Calculated properties

DD-r²SCANH gives rhombohedral perovskite AlBiO3 a theoretical energy gap of 4.74 eV.

PBEsol+U predicts that orthorhombic PbMnSb2O8 (space group No. 65) has a density of states N(E) averaged over approximately EF ± 0.4 eV of 0.185 states/eV per atom, a spin polarisation in the vicinity of the Fermi level of 20.91 % and a largest single-site spin moment (m_max) of 3.883 Bohr magnetons.

HSE06 gives tetragonal GeSiC (space group No. 119) (-1.5% (001) biaxial strain) a density of states N(E) averaged over approximately EF ± 0.2 eV of 0.099 states/eV per atom.

PBEsol gives LiS (space group I4/mmm) a volume of 20.4 Å³ per atom.

PET-OMAD-S (machine-learned potential) gives monoclinic hafnium molybdenum nitride HfMo3N4 (space group No. 12) (uniaxially strained by -3% along [001]) a volume of 10.1 Å³ per atom.

r2SCAN gives trigonal AlIn5P5Sb (space group No. 156) (uniaxially strained by +2% along [1-100]) a theoretical energy gap of 0.00 eV.

r2SCAN gives monoclinic Ag7Pb3 intermetallic (space group No. 12) (under 10 GPa) a volume of 18.7 Å³ per atom.

Tersoff (force field) predicts that beta-BeO (uniaxially strained by -3% along [100]) has a ΔE vs. the undeformed cell of 8.373 meV per atom and a uniaxial stress (+ tensile, − compressive) of -11.11 GPa.

PBEsol predicts that monoclinic AlIn4PAs4 (space group No. 8) (-1% (001) biaxial strain) has a ΔE vs. the undeformed cell of 1.686 meV per atom and a direction-averaged in-plane stress σip (positive for tension) of -1.015 GPa.

LDA predicts that trigonal SnCl2O3S2 (space group No. 152) (remark: doubtful: it relaxed to a cell whose proportions differ from the given one's by over 8%) has a volume of 17.2 Å³ per atom.

PBEsol+SOC predicts that trigonal Co2Al3 intermetallic (space group No. 164) has a density of states N(E) averaged over approximately EF ± 0.2 eV of 0.783 states/eV per atom.

DD-RSH-CAM predicts that rhombohedral barium rhenium fluoride BaReF6 (space group No. 166) has a largest single-site spin moment (m_max) of 2.881 Bohr magnetons.